- hexagonal Y6GaSb2 [P-62m]: PBEsol energy of formation -0.74 eV per atom
- rhombohedral BeZn4S5 [R3m]: GAM (remark: doubtful: it includes the strain energy of another functional's geometry) energy of formation -0.60 eV per atom
- trigonal Ba3Ta2CrO9 [P-3m1]: r2SCAN+rVV10 energy of formation -3.21 eV per atom
- AgSnSb [Pbca]: r²SCAN (remark: doubtful: it includes the strain energy of another functional's geometry) energy of formation 0.13 eV per atom
- tetragonal BaPdCuSb2 [P4/nmm]: r²SCAN energy of formation -0.72 eV per atom
- tetragonal MgPt5Pd2 [I4/mmm]: HSE06 (remark: doubtful: it includes the strain energy of another functional's geometry) energy of formation -0.39 eV per atom
- NaCdAs [Pnma]: r²SCAN energy of formation -0.51 eV per atom
- Sr2TiNbB8 [Immm]: PET-OMat-S (machine-learned potential) energy of formation -0.41 eV per atom